formula & space group & case & functional & remark & Q (V_Al mechanism, equilibrium, Ru-rich, from the most stable site) [eV] & Al-rich equilibrium activation enthalpy of diffusion via V_Al, with its most stable site as the zero of energy [eV] \\
\hline
ruthenium monoaluminide (RuAl) & Pm-3m, cubic & Sn impurity, element-rich limits at μ$_{i}$ = μ$_{i}$(pure element) or where a vacancy formation energy reaches zero, other compounds neglected & optB86b-vdW on r2SCAN geometries & the same calculation in r2SCAN missed its lab check; this route is in doubt & 5.27 & 7.84 \\